When TlBa2SbO6 (space group Fm-3m) is calculated with HSE06 + SOC, the ni(900 K) is 1.1e+17 cm⁻³.

We ran r2SCAN + SOC on Au3SbS3 (space group R3c) and found that its ni(900 K) is 2.4e+16 cm⁻³.

We ran r2SCAN + SOC on Ag3SnP7 (space group P21/m) (remark: The undoped crystal's own electrons and holes change the coefficient by 10 μV/K or more up to 10¹⁸ per cm³ at 600 K and up to 10¹⁹ at 900 K, and the second set's often at heavier doping and lower temperature too. Those values hang on the gap, and on giving electrons and holes the same relaxation time. r2SCAN usually makes a gap too narrow. HSE06 gives these bands a gap of 1.09 eV) and found that its ni(600 K) is 8.9e+16 cm⁻³ and its ni(900 K) is 1.9e+18 cm⁻³.

When hexagonal TiBaS3 (space group P6_3/mmc) is calculated with HSE06 + SOC, the ni(300 K) is 3.2e+17 cm⁻³, the ni(600 K) is 4.8e+18 cm⁻³ and the ni(900 K) is 1.9e+19 cm⁻³.

We ran r2SCAN + SOC on Bi2ErO4Br (space group P4/mmm) and found that its ni(900 K) is 2.4e+15 cm⁻³.

When CuInSnS4 (space group Imma) is calculated with HSE06 + SOC, the ni(900 K) is 6.4e+16 cm⁻³.

When GaInCu2Te4 (space group I-42m) is calculated with HSE06 + SOC, the ni(300 K) is 4e+13 cm⁻³, the ni(600 K) is 5.2e+16 cm⁻³ and the ni(900 K) is 7.7e+17 cm⁻³.

When Pd2As (space group Cmc2_1) is calculated with r2SCAN + SOC (remark: The undoped crystal's own electrons and holes change the coefficient by 10 μV/K or more up to 10²¹ per cm³ at 300 K, up to 10²¹ at 600 K and up to 10²¹ at 900 K, and the second set's often at heavier doping and lower temperature too. Those values, of which some even have their sign reversed, hang on the overlap, and on giving electrons and holes the same relaxation time. r2SCAN can close a real gap. HSE06 gives these bands no gap), the ni(300 K) is 1.2e+21 cm⁻³, the ni(600 K) is 1.4e+21 cm⁻³ and the ni(900 K) is 1.6e+21 cm⁻³.

We ran HSE06 + SOC on OsPS (space group P2_1/c) and found that its ni(900 K) is 2.4e+16 cm⁻³.

We ran HSE06 + SOC on Ge3AsP2 (space group C2/m) and found that its ni(600 K) is 1.9e+15 cm⁻³ and its ni(900 K) is 1.3e+17 cm⁻³.

When SrTeSe2 (space group Pm) is calculated with HSE06 + SOC, the ni(600 K) is 1.2e+16 cm⁻³ and the ni(900 K) is 3.9e+17 cm⁻³.

We ran HSE06 + SOC on TaCuAg2Te4 (space group P-42m) and found that its ni(900 K) is 5.8e+15 cm⁻³.

When MoSBr (space group F-43m) is calculated with HSE06 + SOC, the ni(900 K) is 1.7e+16 cm⁻³.

When InSiTe3 (space group C2/m) is calculated with HSE06 + SOC, the ni(600 K) is 9.5e+15 cm⁻³ and the ni(900 K) is 4.6e+17 cm⁻³.

When Cu2ZrP2 (space group P-3m1) is calculated with r2SCAN + SOC (remark: The undoped crystal's own electrons and holes change the coefficient by 10 μV/K or more up to 10²¹ per cm³ at 300 K, up to 10²¹ at 600 K and up to 10²¹ at 900 K, and the second set's often at heavier doping and lower temperature too. Those values, of which some even have their sign reversed, hang on the overlap, and on giving electrons and holes the same relaxation time. r2SCAN can close a real gap. HSE06 gives these bands no gap), the ni(300 K) is 6.9e+20 cm⁻³, the ni(600 K) is 7.3e+20 cm⁻³ and the ni(900 K) is 7.9e+20 cm⁻³.

We ran r2SCAN + SOC on Li2AuTl (space group F-43m) (remark: The undoped crystal's own electrons and holes change the coefficient by 10 μV/K or more up to 10²¹ per cm³ at 300 K, up to 10²¹ at 600 K and up to 10²¹ at 900 K, and the second set's often at heavier doping and lower temperature too. Those values, of which some even have their sign reversed, hang on the overlap, and on giving electrons and holes the same relaxation time. r2SCAN can close a real gap. HSE06 gives these bands no gap) and found that its ni(300 K) is 9.9e+21 cm⁻³, its ni(600 K) is 9.9e+21 cm⁻³ and its ni(900 K) is 9.9e+21 cm⁻³.

When Sn2SrBa3 (space group Ibam) is calculated with r2SCAN + SOC (remark: The undoped crystal's own electrons and holes change the coefficient by 10 μV/K or more up to 10¹⁸ per cm³ at 300 K, up to 10¹⁹ at 600 K and up to 10²⁰ at 900 K, and the second set's often at heavier doping and lower temperature too. Those values hang on the gap, and on giving electrons and holes the same relaxation time. r2SCAN usually makes a gap too narrow. HSE06 gives these bands a gap of 0.28 eV), the ni(300 K) is 1.9e+17 cm⁻³, the ni(600 K) is 5.1e+18 cm⁻³ and the ni(900 K) is 2.6e+19 cm⁻³.

When As2Se3 (space group P-3m1) is calculated with r2SCAN + SOC (remark: The undoped crystal's own electrons and holes change the coefficient by 10 μV/K or more up to 10¹⁸ per cm³ at 600 K and up to 10¹⁹ at 900 K, and the second set's often at heavier doping and lower temperature too. Those values, of which some even have their sign reversed, hang on the gap, and on giving electrons and holes the same relaxation time. r2SCAN usually makes a gap too narrow. HSE06 gives these bands a gap of 0.83 eV), the ni(600 K) is 2e+17 cm⁻³ and the ni(900 K) is 3.4e+18 cm⁻³.

When FeAs4 (space group C2/m) is calculated with HSE06 + SOC, the ni(600 K) is 4.9e+16 cm⁻³ and the ni(900 K) is 9.4e+17 cm⁻³.

We ran r2SCAN + SOC on BiInSe2 (space group C2/m) (remark: The undoped crystal's own electrons and holes change the coefficient by 10 μV/K or more up to 10²⁰ per cm³ at 300 K, up to 10²⁰ at 600 K and up to 10²⁰ at 900 K, and the second set's often at heavier doping and lower temperature too. Those values hang on the overlap, and on giving electrons and holes the same relaxation time. r2SCAN can close a real gap. HSE06 gives these bands no gap) and found that its ni(300 K) is 8.3e+19 cm⁻³, its ni(600 K) is 9.8e+19 cm⁻³ and its ni(900 K) is 1.2e+20 cm⁻³.

When Rb2PtAs2 (space group Cmcm) is calculated with HSE06 + SOC, the ni(600 K) is 4.8e+15 cm⁻³ and the ni(900 K) is 3.2e+17 cm⁻³.

When AgO (space group P2_1/c) is calculated with HSE06 + SOC, the ni(600 K) is 1.1e+17 cm⁻³ and the ni(900 K) is 3e+18 cm⁻³.

When HgCdSe2 (space group Cm) is calculated with r2SCAN + SOC (remark: The undoped crystal's own electrons and holes change the coefficient by 10 μV/K or more up to 10¹⁹ per cm³ at 300 K, up to 10¹⁹ at 600 K and up to 10²⁰ at 900 K, and the second set's often at heavier doping and lower temperature too. Those values, of which some even have their sign reversed, hang on the gap, and on giving electrons and holes the same relaxation time. r2SCAN usually makes a gap too narrow. HSE06 gives these bands a gap of 0.54 eV), the ni(300 K) is 2e+17 cm⁻³, the ni(600 K) is 1.6e+18 cm⁻³ and the ni(900 K) is 5e+18 cm⁻³.

We ran HSE06 + SOC on Pd3NiS4 (space group P4_2/m) and found that its ni(600 K) is 3e+15 cm⁻³ and its ni(900 K) is 2.2e+17 cm⁻³.